Within a mean-field microkinetic model on r2SCAN+rVV10//rev-vdW-DF2 (worse than guessing on published processes), thermal ALD of Mo on Mo(110) from MoOF4, then Zn(C2H5)2 (doses: 10 Pa for 2 s then 100 Pa for 10 s, with 5 s purges) (remark: this model missed its lab check; no growth of Mo, with solid ZnF2 favoured; that may be false, as this functional puts deposition too far uphill) is found to have a net growth per cycle (GPC) of Mo at 100 °C of 0.00 atoms/nm².
Within a mean-field microkinetic model on r2SCAN+rVV10//rev-vdW-DF2 (worse than guessing on published processes), the thermal ALD process for Mo$_{3}$Si with MoOCl$_{4}$ as the first precursor and Si$_{2}$H$_{6}$ as the second reactant on Si-terminated Mo$_{3}$Si(110) (doses: 10 Pa for 2 s then 100 Pa for 10 s, with 5 s purges) (remark: this model missed its lab check; some by-products' volatility is assumed; saturation is unsure, as dense layers rebuild the surface; no growth of Mo3Si, with solid SiO2 favoured; that may be false, as this functional puts deposition too far uphill) is found to have a net growth per cycle (GPC) of Mo at 100 °C of 0.00 atoms/nm² and a net growth per cycle (GPC) of Si at 100 °C of 0.00 atoms/nm².